Computed values

Formula; Symmetry; System; Method; Remark; Result
Co2NiAl3; P3m1; -; DFT-HSE06; -; computed band gap E_g 0.00 eV
In2AlP3; C222; neutral P self-interstitial, pure-element reservoirs, 24-atom supercell; rev-vdW-DF2; doubtful: it includes the strain energy of another functional's geometry; formation enthalpy 3.16 eV
MgLa2IrO6; -; (010)-cut slab, ≈8-Å-thick layer; SOGGA; -; magnetization M 0.10 μB/atom
Mn3CdGe2; P6/mmm; -; MACE-MPA-0 (machine-learned potential); doubtful: it relaxed to a cell whose proportions differ from the given one's by over 8%; B_0 83 GPa
Pt2Pd2Ni5; C2/m; (100) face, film thickness 10.4 Å; HISS; -; "density of states within about 0.2 eV of the Fermi energy 0.244 states/eV per atom; spin polarization ratio near the Fermi energy -3.09 %; maximum spin magnetic moment on a single atom 1.388 Bohr magnetons"
BiSb3S3Te3; Pm; free-standing 2D crystal, 2L; HSE06+D3; -; computed E_g^dir 0.930 eV
K2CuVSe4; Fddd; (100) surface, 4.2 Å film; DFT-r2SCAN; -; surface formation energy 0.74 J m-2
Tl3Sb2AsTe6; C2/m; -; SOGGA; -; atomic volume 30.7 Å^3/atom
Ta5RhPt4; P4/mmm; (110) surface, 7.9 Å film; DFT-HSE06; -; computed band gap E_g 0.00 eV
CuMo7N8; P3m1; dopants far apart; DFT-r2SCAN; -; "lattice parameter a 5.755 Å; lattice parameter c 11.18 Å; shortest Cu–Cu distance 5.588 Å"
TaN; I41md; (110) surface, 5.1 Å film; DFT-HSE06; -; "average distance from each atom to its closest neighbor 2.100 Å; extent of the slab's atomic coordinates along the surface normal 4.055 Å; separation of the closest pair of atoms 2.070 Å"
Sn4GeSi3; R3m; In at the Sn position (site 1 of 4), sublattice concentration 1/16; DFT-PBEsol; -; density of states within about 0.4 eV of the Fermi energy 0.222 states/eV per atom
CdHg3Te4; R3m; neutral Cd on the Hg site (site 3 of 3), 32-atom simulation cell; HISS; -; "computed width of the largest electronic gap close to E_F 0.571 eV; computed HOMO-LUMO gap 0.571 eV"
Rh5Pt3; P4/mmm; (110) face, film thickness 7.7 Å; DFT-r2SCAN; -; surface formation energy 2.41 J m-2
Nb3WMo8; Immm; -; DFT-PBEsol; -; heat of formation -0.09 eV per atom
HfPt4S4Se6; C2/m; -; rVV10; -; heat of formation -0.62 eV per atom
Fe2PtNi; I-4m2; (100) face, film thickness 3.7 Å; DFT-r2SCAN; doubtful: it includes the strain energy of another functional's geometry; surface formation energy 2.23 J m-2
SrCaAg2; P4/mmm; Sc at the Sr position, sublattice concentration 1/8; DFT-r2SCAN; -; density of states within about 0.4 eV of the Fermi energy 0.660 states/eV per atom
Ta2W3C5; Amm2; neutral vacant Ta site, 30-atom simulation cell; DFT (LDA); -; density of states within about 0.4 eV of the Fermi energy 0.439 states/eV per atom
LaZrNi8B2; P6/mmm; -; r²SCAN+rVV10; -; density of states within about 0.4 eV of the Fermi energy 0.566 states/eV per atom
NbMn4In; F-43m; neutral vacant Nb site, 24-atom simulation cell; DFT-PBEsol; -; "density of states within about 0.4 eV of the Fermi energy 1.326 states/eV per atom; spin polarization ratio near the Fermi energy 28.59 %; M_tot per cell 10.11 Bohr magnetons; maximum spin magnetic moment on a single atom 0.722 Bohr magnetons"
Ti2ZnSn; P4/mmm; neutral vacant Sn site, 32-atom simulation cell; DFT (LDA); -; density of states within about 0.4 eV of the Fermi energy 0.950 states/eV per atom
BaIrGe; P4/nmm; (100) face, film thickness 8.4 Å; DFT-PBEsol; -; workfunction 2.79 eV
Cr3B2; P4/mbm; (101) face, film thickness 6.3 Å; DFT-PBEsol; doubtful; "density of states within about 0.2 eV of the Fermi energy 0.782 states/eV per atom; spin polarization ratio near the Fermi energy -4.10 %; maximum spin magnetic moment on a single atom 1.463 Bohr magnetons"
Ni2CuIn2; P3m1; (11-20) surface, 6.3 Å film; r²SCAN+rVV10; -; density of states within about 0.2 eV of the Fermi energy 0.599 states/eV per atom
Ag3Pd5; Imm2; -; PET-MAD-S 1.6 (machine-learned potential); -; atomic volume 15.8 Å^3/atom
Nb4WMo5; P4/mmm; (110) surface, 9.0 Å film; SevenNet-0 (machine-learned potential); -; surface formation energy 2.44 J m-2
KBO2; R-3c; neutral O vacancy (4-fold site), 48-atom cell, from the pure elements; DFT (LDA); doubtful: it includes the strain energy of another functional's geometry; formation enthalpy 6.08 eV
SiC; P3m1; O at the C position (site 1 of 5), sublattice concentration 1/35; DFT-HSE06; -; substitutional energy 0.42 eV
Sr2PdZn; R3m; neutral Zn interstitial, 28-atom cell; vdW-DF2; -; density of states within about 0.4 eV of the Fermi energy 0.639 states/eV per atom
CaFeIrP2; I-4m2; (100) face, film thickness 3.9 Å; DFT-PBEsol; -; "density of states within about 0.2 eV of the Fermi energy 0.775 states/eV per atom; spin polarization ratio near the Fermi energy -15.52 %"
InAl4P2Sb3; Cm; -; DFT-HSE06; -; atomic volume 26.3 Å^3/atom